{"formula": "rhombohedral ordered MgTa0.25Nb0.75N2", "sg": "No. 166", "xc": "r²SCAN", "reflectance dip wavelength [nm]": 610, "reflectance R(λ_dip) [%]": 9}
{"formula": "rhombohedral ScTi4S8", "sg": "No. 166", "xc": "r²SCAN", "reflectance dip wavelength [nm]": 440, "reflectance R(λ_dip) [%]": 20}